Compound & Theory & Remark & Migration barrier of the pair of substitutional Sn and a vacancy on Rh sites (along [1-10]) [eV] & Migration barrier of the pair of substitutional Sn and a vacancy on Rh sites (along [11-2]) [eV] \\
\hline
Sn GB diffusion in fcc Rh (along the Σ3(111)[1$\bar{1}$0] STGB) & RPBE & the same calculation in r2SCAN missed its lab check & 1.62 & 1.62 \\